DFT results

At the r²SCAN level, the (001) facet of scandium sulfide Sc₂S in P4/nmm, #129 (S-terminated, with Sc beneath) shows a surface energy per unit area of 0.6 J/m².
According to r²SCAN, a (110)-oriented intermetallic Ca₂Ni₃ surface in Cmce, #64 (terminated by half a plane of Ni, with CaNi beneath) has a surface energy per unit area of 1.2 J/m².
According to r²SCAN, the (110) facet of vanadium telluride V₃Te₄ in C2/m, #12 (Te-terminated, with V and Te beneath) has a surface energy per unit area of 0.6 J/m².
According to r²SCAN, the (110) facet of calcium vanadium nitride Ca₃VN₃ in Cmcm, #63 (Ca-terminated, with N and Ca beneath) has a surface energy per unit area of 1.4 J/m².
At the r²SCAN level, a (101)-oriented intermetallic PdPb₂ surface in I4/mcm, #140 (Pb-terminated, with Pd beneath) shows a surface energy per unit area of 0.5 J/m².
At the r²SCAN level, the (0001) facet of yttrium molybdenum oxide Y₆MoO₁₂ in R3̄, #148 (terminated by 3 O, with 3 O and 3 Y beneath) shows a surface energy per unit area of 0.9 J/m².
At the r²SCAN level, the (110) surface of FeSb2O6 in P42/mnm (ending in 3 O over Fe2Sb4O6) shows a surface energy per unit area of 0.8 J/m².
According to r²SCAN, a (110)-oriented SrB₄S₇ surface in Pmn2₁, #31 (S-terminated, with Sr beneath) has a surface energy per unit area of 0.5 J/m².
According to r²SCAN, the (101̄0) facet of tantalum chromium silicide TaCrSi in P6̄2m, #189 (Ta-terminated, with Si beneath) has a surface energy per unit area of 3.1 J/m².
According to r²SCAN, the (100) facet of strontium platinum silicide Sr₃Pt₄Si₂ in C2/m, #12 (terminated by half a plane of Sr, with Sr and PtSi beneath) has a surface energy per unit area of 0.8 J/m².
At the r²SCAN level, a (100)-oriented orthorhombic VIr surface (terminated by half a plane of Ir, with V beneath) shows a surface energy per unit area of 3.0 J/m².
According to r²SCAN, the (010) facet of copper magnesium oxide CuMg₄O₅ in C2/m, #12 (CuMg₄O₅-terminated, with CuMg₄O₅ beneath) has a surface energy per unit area of 1.1 J/m².
At the r²SCAN level, the (100) surface of ScRh4In3 in I4/mmm (ending in ScRh4In3 over ScRh4In3) shows a surface energy per unit area of 1.4 J/m².
According to r²SCAN, a (101̄2)-oriented intermetallic ZrAuZn₄ surface in P6/mmm, #191 (terminated by 2 Zn, with ZrAu beneath) has a surface energy per unit area of 1.3 J/m².
At the r²SCAN level, a (001)-oriented intermetallic Ca₃Ag₃Al surface in C2/m, #12 (CaAg-terminated, with Ca beneath) shows a surface energy per unit area of 0.7 J/m².
According to r²SCAN, a (010)-oriented barium divanadate surface in P1̄, #2 (O-terminated, with O, O, O and BaO beneath) has a surface energy per unit area of 0.4 J/m².
At the r2SCAN+rVV10 level, a (201̄)-oriented PdSiSe₃ surface in C2/m, #12 (Se-terminated, with Pd beneath) shows a surface energy per unit area of 0.2 J/m².
At the r²SCAN level, the (100) surface of Gd2B4O9 in P-1 (ending in O over half a plane of B, O, Gd, O and 3 O) shows a surface energy per unit area of 0.9 J/m².
At the r²SCAN level, a (100)-oriented monoclinic silicon diphosphate surface (terminated by 2 O, with O and O beneath) shows a surface energy per unit area of 0.9 J/m².
At the r²SCAN level, the (101̄) facet of silver vanadium oxide AgV₃O₈ in P2₁/m, #11 (terminated by half a plane of Ag, with O beneath) shows a surface energy per unit area of 0.5 J/m².
At the r²SCAN level, the (011) surface of La3SbN2 in Pmmn (ending in Sb over 2 La) shows a surface energy per unit area of 0.9 J/m².
According to r2SCAN+rVV10, the (101̄10) facet of thallium praseodymium telluride TlPrTe₂ in R3̄m, #166 (Te-terminated, with TlPr beneath) has a surface energy per unit area of 0.4 J/m².
According to r²SCAN, the (010) facet of zinc gold fluoride ZnAu₂F₈ in P2₁/c, #14 (F-terminated, with AuF₂ (out of AuF₃), F (out of AuF₃) and Zn beneath) has a surface energy per unit area of 0.2 J/m².
According to r²SCAN, a (101̄)-oriented Sc₄SiTe₃ surface in P2/c, #13 (Sc-terminated, with Sc₂SiTe₃ beneath) has a surface energy per unit area of 0.5 J/m².